| crystal | space group | method | result |
|---|---|---|---|
| HfZrFeGe2 | C2/m | r²SCAN | electrons per atom (filled shells, Ge 4s) 1.3; band centre from the Fermi level (filled shells, Ge 4s) -9.56 eV; electrons per atom (filled shells, Ge 4p) 3.1; band centre from the Fermi level (filled shells, Ge 4p) -3.63 eV |
| BaDyFe2O5 | Pmma | r²SCAN+U | electrons per atom (filled shells, O 2p) 5.1; band centre from the valence band top (filled shells, O 2p) -3.70 eV |
| Sc12NiIn3 | P4/mmm | r²SCAN | electrons per atom (filled shells, In 5p) 2.9; band centre from the Fermi level (filled shells, In 5p) -1.87 eV |
| LaCuAsF | P4/nmm | r²SCAN | electrons per atom (filled shells, As 4s) 1.5; band centre from the Fermi level (filled shells, As 4s) -11.54 eV; electrons per atom (filled shells, As 4p) 4.0; band centre from the Fermi level (filled shells, As 4p) -3.43 eV; electrons per atom (filled shells, F 2p) 5.5; band centre from the Fermi level (filled shells, F 2p) -7.56 eV |
| HfPdGa2 | Cmcm | r²SCAN | electrons per atom (filled shells, Ga 4p) 2.3; band centre from the Fermi level (filled shells, Ga 4p) -3.89 eV |
| C10H8CdCl2N2 | Pban | r²SCAN+rVV10 | electrons per atom (filled shells, C 2p) 2.8; band centre from the valence band top (filled shells, C 2p) -4.60 eV; electrons per atom (filled shells, Cl 3p) 5.7; band centre from the valence band top (filled shells, Cl 3p) -1.09 eV |
| ordered Cd0.5Zn0.5Te | R3m | r²SCAN+rVV10 | electrons per atom (filled shells, Te 5p) 5.1; band centre from the valence band top (filled shells, Te 5p) -2.29 eV |
| Sc2Ni4GaGe3 | P-4m2 | r²SCAN | electrons per atom (filled shells, Sc 3d) 1.8; band centre from the Fermi level (filled shells, Sc 3d) -2.12 eV; electrons per atom (filled shells, Ni 3d) 8.9; band centre from the Fermi level (filled shells, Ni 3d) -2.28 eV; electrons per atom (filled shells, Ga 4s) 1.2; band centre from the Fermi level (filled shells, Ga 4s) -7.17 eV |
| C10H8Cl2N2S2Si | P-1 | r²SCAN+rVV10 | electrons per atom (filled shells, N 2p) 3.5; band centre from the valence band top (filled shells, N 2p) -5.81 eV; electrons per atom (filled shells, H 1s) 0.7; band centre from the valence band top (filled shells, H 1s) -6.22 eV; electrons per atom (filled shells, Si 3p) 1.4; band centre from the valence band top (filled shells, Si 3p) -4.88 eV |
| InGa2NpI6 | R3 | r²SCAN+U | electrons per atom (filled shells, In 5s) 2.0; band centre from the valence band top (filled shells, In 5s) -3.11 eV; electrons per atom (filled shells, In 5p) 0.9; electrons per atom (filled shells, Ga 4s) 2.0; band centre from the valence band top (filled shells, Ga 4s) -3.79 eV; electrons per atom (filled shells, Ga 4p) 1.0 |
| TbAg3(CN)6·3H2O | P6_3/mcm | r²SCAN+rVV10 | electrons per atom (filled shells, Ag 4d) 9.7; band centre from the valence band top (filled shells, Ag 4d) -3.27 eV; electrons per atom (filled shells, Tb 5d) 1.3; band centre from the valence band top (filled shells, Tb 5d) -4.90 eV; electrons per atom (filled shells, C 2p) 2.5; band centre from the valence band top (filled shells, C 2p) -3.73 eV |
| Sc8AlC4 | I4/m | r²SCAN | electrons per atom (filled shells, Sc 3d) 1.7; band centre from the Fermi level (filled shells, Sc 3d) -2.03 eV; electrons per atom (filled shells, Al 3p) 2.7; band centre from the Fermi level (filled shells, Al 3p) -1.60 eV; electrons per atom (filled shells, C 2p) 3.5; band centre from the Fermi level (filled shells, C 2p) -2.48 eV |